compound  system  theory  remark  C_Q(¹⁷O) [MHz]  asymmetry parameter of the nuclear quadrupole interaction
amorphous InGaZnO4 (cooled at 270 K/ps)  O atom (bonded to 2 In and 2 Ga; 3.97 Å from the defect) at an O vacancy (charge +2; the missing O was bonded to 3 In; nearest metals In at 2.3 Å, In at 2.5 Å, In at 2.7 Å, In at 3.2 Å and Ga at 3.5 Å)  r²SCAN  such values missed their lab check; a learned potential made the glass  -3.24  0.87